Simulation summary

An O atom (bonded to 2 In and 2 Zn; to 2 In and 1 Zn without the defect; 1.76 Å from the defect) at interstitial H (charge -1; as a hydroxyl; nearest metals Zn at 2.4 Å, In at 2.4 Å, In at 2.8 Å, Zn at 3.0 Å and In at 3.0 Å) in amorphous In-Zn oxide (In:Zn = 1:2) was studied in LAK on r2SCAN geometries (remark: such values missed their lab check; a learned potential made the glass; it may ionize in a larger cell; metals trap two of the electrons, and in HSE06 such forms are almost never as stable as charge +1; the sign means little, as η is near 1), where its ¹⁷O quadrupole coupling C_Q (eQV_zz/h) equals 3.42 MHz.
HBr on Si-terminated h-MoSi2(10-11) was studied in detailed balance with unit sticking on r2SCAN+rVV10//rev-vdW-DF2 (remark: the same calculation in rev-vdW-DF2 missed its lab check on binding energies), where its log10 of the rate constant for desorption in s⁻¹ at 200 °C equals 11.5, its log10 of the rate constant for desorption in s⁻¹ at 300 °C equals 11.9 and its log10 of the rate constant for desorption in s⁻¹ at 400 °C equals 12.2.
Within RPBE//rev-vdW-DF2, CH2* → CH* + H* on Mo(321) is found to have an activation energy from the adsorbed reactant of 0.48 eV.
the stepwise complex formation equilibrium [NbF5(H2O)2] + F⁻ ⇌ [NbF6(H2O)]⁻ + H2O in aqueous medium was studied in r2SCAN-D4/SMD//B3LYP-D4 with 12 explicit outer waters (remark: the same calculation in ωB97M-V/SMD missed its lab check; the method's mean absolute error on like measurements is 1.9 log units), where its log K for binding at 25 °C equals 4.0.
A free-standing [111] nanowire (d = 0.98 nm) of CoSi in P2_13 (54-atom Co27Si27 repeat unit) was studied in RPBE on rescaled r2SCAN geometries (remark: this method missed its lab check on elements' work functions; partly reconstructed from the ideal cut), where its Φ equals 4.56 eV.
Within PBEsol ΔSCF on r2SCAN+rVV10 geometries, a C atom (in C6H6N; bonded to H and 2 C; one of 5 alike) of the adsorbed product of the step OH* + aniline → NHPh* + H2O on hydroxylated monoclinic HfO2 (-111) facet with 2.3 terminal OH and 2.3 μ-OH groups per nm² (coverage 0.76 × 10¹⁴ cm⁻²) (remark: not checked against measurements; the product may have lower forms) is found to have a core-level C 1s binding-energy shift (relative to C bonded to H and 2 C in gaseous aniline, 1.39 and 1.40 Å from its heavy neighbours) of -0.66 eV.
Within PBEsol ΔSCF on r2SCAN geometries, a N–Se defect pair (N_i–Se_Si) in Si (charge +1, atom: Si with 3 Si at 2.34 to 2.37 Å and 1 Se at 2.45 Å, 2.4 Å from the defect) (remark: such values missed their lab check; one k-point can split like atoms by about 0.3 eV; the frozen core may make Si's shifts 10 to 20% too large) is found to have a Si 2p XPS chemical shift relative to the defect-free host of 0.96 eV.
An H atom (neighbours Ga at 1.59 Å (which has 4 O); nearest O at 2.41 and 2.46 Å) at interstitial H (charge -1; as H on metal; nearest metals Ga at 1.6 Å, Zn at 2.3 Å, Zn at 2.5 Å, In at 3.1 Å and Ga at 3.1 Å) in amorphous InGaZnO4 cooled from the melt at 270 K/ps was studied in HSE06 on r2SCAN geometries (remark: such values missed their lab check, which had only other elements; a learned potential made the glass; usually not the lowest form at this charge), where its ²H C_Q equals 0.068 MHz and its EFG tensor asymmetry equals 0.04.
gaseous ZrCp2 (name: bis(cyclopentadienyl)zirconium) was studied in binary-encounter-Bethe (BEB) theory on Hartree-Fock orbitals with an ωB97M-V threshold (remark: not checked against measurements; Hartree-Fock's electronic state may differ from DFT's), where its electron-impact TICS at 50 eV equals 26.7 Å², its electron-impact TICS at 70 eV equals 27.7 Å², its electron-impact TICS at 100 eV equals 26.6 Å², its electron-impact TICS at 200 eV equals 20.7 Å², its electron-impact TICS at 500 eV equals 12.0 Å² and its electron-impact TICS at 1000 eV equals 7.26 Å².
Within r2SCAN, an O atom (bonded to 1 In, 2 Ga and 1 Zn; 2.76 Å from the defect) at an O vacancy holding one H (charge -1; as H on metal; the missing O was bonded to 2 In and 1 Ga; nearest metals In at 1.9 Å, Ga at 2.1 Å, In at 2.3 Å, Zn at 2.7 Å and Zn at 3.2 Å) in amorphous indium gallium zinc oxide with an atomic ratio of In:Ga:Zn = 2:1:1 (remark: such values missed their lab check; a learned potential made the glass; it may ionize in a larger cell; metals trap two of the electrons, and in HSE06 such forms are almost never as stable as charge +1) is found to have a ¹⁷O quadrupole coupling C_Q (eQV_zz/h) of -2.73 MHz and an EFG tensor asymmetry of 0.74.
anatase TiO2 with 2 Sc for Ti and 2 F for O in 8 formula units (lowest arrangement found, stress-free, space group C2/m) was studied in r2SCAN+rVV10 (remark: not checked against measurements), where its O weight at the valence band maximum (VBM) equals 0.96 and its Ti-projected weight of the conduction band edge equals 0.97.
Ta(NH)Cl4(ads) → Ta(NH)Cl3(ads) + Cl(ads) on ε-TaN(10-11) (N termination) was studied in optB88-vdW//rev-vdW-DF2 (remark: this method puts whole depositions too far uphill; a bond is so stretched that an adsorbate may be little more than its pieces), where its reaction energy at infinite separation of the adsorbed species equals -1.27 eV.
Within optB88-vdW//rev-vdW-DF2, Ni/Si-terminated NiSi(111) with adsorbed CHCHCH (remark: the same calculation in rev-vdW-DF2 missed its lab check) is found to have a reaction energy of formation from gaseous CH4 and gaseous H2 of 2.39 eV.
Within ωB97M-V//PBE0-D3(BJ), gaseous RuOF4 (10 Pa in 100 Pa N2) (remark: not checked against measurements) is found to have a log₁₀ of the equilibrium monomer fraction on a formula-unit basis at 100 °C of 0.0, a log₁₀ of the equilibrium monomer fraction on a formula-unit basis at 200 °C of 0.0, a log₁₀ of the equilibrium monomer fraction on a formula-unit basis at 300 °C of 0.0 and a log₁₀ of the equilibrium monomer fraction on a formula-unit basis at 400 °C of 0.0.
single Li atom on freestanding 1T-PtSe2 monolayer with one Se vacancy in the top Se layer (where the adatom comes to rest from above, 2D periodic sheet model with 47 atoms) was studied in HSE06+rVV10 on r2SCAN+rVV10 geometries, where its HOMO energy relative to the vacuum level on the atom's side equals -5.26 eV and its E_LUMO vs. vacuum level on the side with the atom equals -4.39 eV.
the reaction RhCp(CO)* → Rh(Cp)* + CO* on Rh(111) was studied in optB88-vdW//rev-vdW-DF2 (remark: the same calculation in rev-vdW-DF2 missed its lab check), where its activation energy from the adsorbed reactant equals 0.14 eV.